DFT results

| compound | system | theory | remark | result |
|---|---|---|---|---|
| interstitial H atom beneath the Mo(110) surface | 1.8 H atoms/nm², most stable site 2.15 to 4.3 Å deep | RPBE on rescaled rev-vdW-DF2 geometries | the same calculation in rev-vdW-DF2 missed its lab check on pure metals | incorporation energy of H with μ_H = ½ E(H₂) (gas-phase molecule, negative if exothermic) 0.73 eV; ΔE relative to on-surface H 1.30 eV |
| subsurface C interstitial in NiSi(111) (Ni/Si termination) | axes b < a < c, 1.3 C atoms/nm², most stable site 2.15 to 4.3 Å deep | BEEF-vdW on rescaled rev-vdW-DF2 geometries | the same calculation in rev-vdW-DF2 missed its lab check on pure metals | C absorption energy relative to CH₄(g) − 2 H₂(g) (negative if exothermic) 3.45 eV; ΔE relative to on-surface C 1.51 eV |
| hydrogen interstitial in the subsurface region of tetragonal MoSi₂(112) (Si-terminated) | 1.2 H atoms/nm², most stable site up to 2.15 Å deep | rev-vdW-DF2 | this method missed its lab check on pure metals | incorporation energy of H with μ_H = ½ E(H₂) (gas-phase molecule, negative if exothermic) 0.68 eV; ΔE relative to on-surface H 1.22 eV |
| interstitial H atom beneath the Ru(101̄0) surface | 1.4 H atoms/nm², most stable site 2.15 to 4.3 Å deep | RPBE on rescaled rev-vdW-DF2 geometries | the same calculation in rev-vdW-DF2 missed its lab check on pure metals | incorporation energy of H with μ_H = ½ E(H₂) (gas-phase molecule, negative if exothermic) 0.47 eV; ΔE relative to on-surface H 0.90 eV |